Computed values

With DFT (r2SCAN), we obtain for a neutral vacant Ti site (site 3 of 3) in Ti5C3P2 [R-3m] (40-atom cell) a mean outward shift of the defect site's first shell of neighbours of 0.096 Å and a largest shift of a host atom of 0.096 Å. With DFT-PBEsol, we obtain for a neutral vacant La site in La2Mn3ZnGe4 [P-4m2] (30-atom cell) a mean outward shift of the defect site's first shell of neighbours of -0.016 Å and a largest shift of a host atom of 0.045 Å. Calculations on a neutral vacant Ga site in gallium tantalate [Pnc2] (24-atom cell) with DFT (r2SCAN) yield a mean outward shift of the defect site's first shell of neighbours of 0.115 Å and a largest shift of a host atom of 0.271 Å. Calculations on a neutral vacant Mg site (11-fold site) in BaMg6Zn4 [P-6m2] (33-atom cell) with DFT (r2SCAN) yield a mean outward shift of the defect site's first shell of neighbours of -0.024 Å and a largest shift of a host atom of 0.229 Å. Calculations on a neutral vacant Mo site (next to 1 C and 2 N) in Ti5Mo3C2N2 [C2] (36-atom cell) with DFT (r2SCAN) yield a mean outward shift of the defect site's first shell of neighbours of 0.026 Å and a largest shift of a host atom of 0.155 Å. With DFT (r2SCAN), we obtain for a neutral Sc vacancy (site 3 of 3) in Sc5BiSe4 [Immm] (30-atom cell) a mean outward shift of the defect site's first shell of neighbours of 0.027 Å and a largest shift of a host atom of 0.066 Å. With DFT (r2SCAN), we obtain for a neutral Ti-on-Cu antisite defect in Ti2CuAl [Pmmm] (32-atom cell) a mean outward shift of the defect site's first shell of neighbours of 0.050 Å and a largest shift of a host atom of 0.147 Å. With DFT (r2SCAN), we obtain for a neutral Nb-on-Sc antisite defect in Sc2NbZn [P4/mmm] (32-atom cell) a mean outward shift of the defect site's first shell of neighbours of -0.053 Å and a largest shift of a host atom of 0.230 Å. With DFT (r2SCAN), we obtain for a neutral vacant S site in Ag2Ti2HfS6 [P-31m] (33-atom cell) a mean outward shift of the defect site's first shell of neighbours of -0.411 Å and a largest shift of a host atom of 1.403 Å. With r2SCAN+rVV10, we obtain for a neutral Nb-on-W antisite defect (next to 3 S and 3 Te) in Nb2W2STe7 [P3m1] (36-atom cell) a mean outward shift of the defect site's first shell of neighbours of 0.042 Å and a largest shift of a host atom of 0.074 Å. Calculations on a neutral Ru vacancy in LaBiRu2O6 [Imm2] (30-atom cell) with DFT (r2SCAN) yield a mean outward shift of the defect site's first shell of neighbours of 0.050 Å and a largest shift of a host atom of 0.829 Å. Calculations on a neutral vacant Ga site (site 2 of 4) in Ga4N3As [Pm] (32-atom cell) with DFT (r2SCAN) (remark: doubtful: the result may have an error that comes from the set-up or the analysis) yield a mean outward shift of the defect site's first shell of neighbours of 0.356 Å. Calculations on a neutral Pb-on-Te antisite defect (site 2 of 3) in Pb7STe6 [P-1] (28-atom cell) with DFT (r2SCAN) yield a mean outward shift of the defect site's first shell of neighbours of -0.026 Å and a largest shift of a host atom of 0.261 Å. With DFT (r2SCAN), we obtain for a neutral vacant Si site (3-fold site) in Sc3Si5 [P31m] (24-atom cell) a mean outward shift of the defect site's first shell of neighbours of -0.239 Å and a largest shift of a host atom of 0.276 Å. With DFT (r2SCAN), we obtain for a neutral vacant Hg site (site 4 of 7) in Hg7ZnSe3Te5 [Cm] (48-atom cell) a mean outward shift of the defect site's first shell of neighbours of -0.311 Å and a largest shift of a host atom of 0.347 Å. With DFT (r2SCAN), we obtain for a neutral vacant Si site in Hf3Cu4Si2 [P-62m] (27-atom cell) a mean outward shift of the defect site's first shell of neighbours of 0.040 Å and a largest shift of a host atom of 0.043 Å. With DFT (r2SCAN), we obtain for a neutral Pd-on-Au antisite defect (site 2 of 3) in PdAu3 [Pmm2] (32-atom cell) a mean outward shift of the defect site's first shell of neighbours of -0.018 Å and a largest shift of a host atom of 0.028 Å. Calculations on a neutral vacant Ti site in TiV4Mo3 [P4/mmm] (32-atom cell) with DFT (r2SCAN) yield a mean outward shift of the defect site's first shell of neighbours of -0.088 Å and a largest shift of a host atom of 0.090 Å. With DFT (r2SCAN), we obtain for a neutral vacant Nb site (site 5 of 5) in TaNb14Rh [P4/mmm] (32-atom cell) a mean outward shift of the defect site's first shell of neighbours of -0.097 Å and a largest shift of a host atom of 0.150 Å. Calculations on a neutral Y vacancy (next to 12 Ni and 4 Y) in MgY3Ni8 [Cm] (36-atom cell) with DFT (r2SCAN) yield a mean outward shift of the defect site's first shell of neighbours of -0.048 Å and a largest shift of a host atom of 0.549 Å. With hybrid DFT (HSE06), we obtain for a neutral Si-on-Ge antisite defect in GeSiN2O [Pmm2] (40-atom cell) a mean outward shift of the defect site's first shell of neighbours of -0.100 Å and a largest shift of a host atom of 0.172 Å. Calculations on a neutral Ru vacancy in RuCuZn2 [C2/m] (36-atom cell) with DFT (r2SCAN) yield a mean outward shift of the defect site's first shell of neighbours of -0.015 Å and a largest shift of a host atom of 0.120 Å. Calculations on a neutral vacant Ge site in Sr3GeO5 [P-43m] (36-atom cell) with hybrid DFT (HSE06) yield a mean outward shift of the defect site's first shell of neighbours of 0.357 Å and a largest shift of a host atom of 0.357 Å. With DFT (r2SCAN), we obtain for a neutral vacant F site (5-fold site) in Cs2AgF5 [P4/mmm] (32-atom cell) a mean outward shift of the defect site's first shell of neighbours of -0.058 Å and a largest shift of a host atom of 0.344 Å. Calculations on a neutral vacant Ge site (site 4 of 5) in Ge5Si [P2_1] (24-atom cell) with DFT (r2SCAN) yield a mean outward shift of the defect site's first shell of neighbours of -0.145 Å and a largest shift of a host atom of 0.326 Å. Calculations on a neutral Zr-on-Te antisite defect (site 2 of 2) in Zr2Te [C2/m] (36-atom cell) with DFT (r2SCAN) yield a mean outward shift of the defect site's first shell of neighbours of -0.043 Å and a largest shift of a host atom of 0.192 Å. With DFT (r2SCAN), we obtain for a neutral vacant Zr site in ZrIrPt2 [P4/mmm] (32-atom cell) a mean outward shift of the defect site's first shell of neighbours of -0.050 Å and a largest shift of a host atom of 0.062 Å. With DFT (r2SCAN), we obtain for a neutral Cs vacancy (3-fold site) in Cs2AuCdO [P-1] (30-atom cell) a mean outward shift of the defect site's first shell of neighbours of 0.182 Å and a largest shift of a host atom of 1.442 Å. Calculations on a neutral Mn-on-Au antisite defect (site 3 of 5) in MnAu12Ag3 [P4/mmm] (32-atom cell) with DFT (r2SCAN) yield a mean outward shift of the defect site's first shell of neighbours of -0.025 Å and a largest shift of a host atom of 0.046 Å. With DFT (r2SCAN), we obtain for a neutral P-on-vanadium antisite defect (8-fold site) in V5P3 [P6_3/mcm] (32-atom cell) a mean outward shift of the defect site's first shell of neighbours of 0.027 Å and a largest shift of a host atom of 0.226 Å. With DFT (r2SCAN), we obtain for a neutral Zn vacancy (site 3 of 3) in La2Zn4Ga3Sn [P-4m2] (30-atom cell) a mean outward shift of the defect site's first shell of neighbours of -0.170 Å and a largest shift of a host atom of 0.332 Å. Calculations on a neutral vacant Cu site (site 2 of 3) in ZrCu9Zn2 [C2/m] (36-atom cell) with DFT (r2SCAN) yield a mean outward shift of the defect site's first shell of neighbours of -0.151 Å and a largest shift of a host atom of 0.243 Å.